Simulation summary

We ran r2SCAN meta-GGA on Mo2TiB2 in #127 and found that its energy of formation is -0.68 eV per atom. We ran r²SCAN+rVV10 on GaYBa2Te5 in #36 and found that its lattice thermal conductivity along a at 300 K by the Boltzmann equation in r2SCAN is 2.59 W/(m K), its lattice thermal conductivity along b at 300 K by the Boltzmann equation in r2SCAN is 0.64 W/(m K), its lattice thermal conductivity along c at 300 K by the Boltzmann equation in r2SCAN is 0.93 W/(m K), its free path beyond which half of the heat is carried at 300 K by the Boltzmann equation in r2SCAN is 22.3 nm, its mean lattice thermal conductivity with one isotope of each element at 300 K by the Boltzmann equation in r2SCAN is 1.40 W/(m K) and its share of the heat-carrying phonons' scattering that is by four-phonon collisions at 300 K by the Boltzmann equation in r2SCAN is 7.9 %. When magnesium zirconate (MgZrO3) in #148 is calculated with HSE06 hybrid DFT, the computed least direct gap is 6.25 eV. When calcium diantimonide (CaSb2) in #12 is calculated with r²SCAN+rVV10, the shear modulus is 15 GPa and the Young's modulus is 40 GPa. We ran r²SCAN+U on ilmenite-type MnMgO3 and found that its shear modulus is 103 GPa and its Young's modulus is 260 GPa. When LiNbO3-type zinc metastannate in #161 is calculated with HSE06 hybrid DFT, the computed band gap is 3.15 eV. As measured, it has a band gap of 3.4 eV. We ran HSE06 hybrid DFT on SnO(SO4) in Pnma and found that its volume is 13.2 Å³ per atom. We ran strained cells' levels (r²SCAN, without spin-orbit coupling) on CdZn4Te5 in P3m1 and found that its holes' deformation potential is 3.1 eV. When Sr4In2O7 in P21/c is calculated with r2SCAN meta-GGA, the density is 5.46 g/cm³, the energy above competing phases is 97 meV/atom and the cohesive energy is 4.93 eV/atom. We ran HSE06 hybrid DFT on Ca2Sn3O8 in C2/m (temperature: 300) and found that its lattice thermal conductivity along c at 300 K by the Boltzmann equation in HSE06 is 12.58 W/(m K). When La2OSeF2 in #166 is calculated with G0W0 with spin-orbit coupling, the computed band gap is 4.38 eV. We ran r2SCAN meta-GGA on ZnNi2Ca2(001) in #71 (ISPIN = 1) and found that its work function is 2.29 eV.